Compound  Symmetry  Theory  Noncollinear stabilization energy relative to the most stable collinear configuration [meV per magnetic atom]  Energy gain of noncollinear order at fixed geometry [meV per magnetic atom]  Noncoplanar stabilization energy relative to the most stable coplanar or collinear spin configuration [meV per magnetic atom]  Energy gain ΔE of the lowest spin order identified, collinear or noncollinear, vs. the candidate's own order [meV per magnetic atom]  Angle between the nearest non-collinear spins [degrees]  net moment per magnetic atom from an unconstrained noncollinear calculation [μB]
MnIr2  Immm  r2SCAN  9.0  15.6  0.0  44.1  120  0.00